PBE0-D3(BJ) gives gaseous NHCHCHNH a N–H distance of 1.02 Å, a C–N distance of 1.27 Å, a C–H distance of 1.09 Å and a C-C distance of 1.47 Å.